First-principles data

HSE gives Ca₃NiMnO₆ (space group R-3c) (-3.6% biaxial strain in the (11-20) plane) (remark: not the ground state) a computed E_gap of 4.0 eV.
GGA-PBEsol gives Cd₃Hg₃Se₅Te (space group P3m1) a c44 of 12.50 GPa, a Poisson's ratio (Voigt–Reuss–Hill average) of 0.369, a polycrystalline P-wave velocity of 3.170 km/s, a transverse wave speed cT in a polycrystalline solid of 1.445 km/s and a θD from elastic constants of 156.8 K.
r²SCAN predicts that Ge₇Si (space group P-4m2) has a lowest zone-centre optic mode frequency (negative when imaginary) of 80.44 cm^-1.
r²SCAN gives Pd₄AuNiSn₄ (space group Pm) a ρ_calc of 10.28 g/cc, an average nearest-neighbor distance of 2.648 Å, an a-axis lattice constant of 5.475 Å, a b of 4.344 Å, a c of 7.871 Å and an angle β between the conventional lattice vectors a and c of 93.64 deg.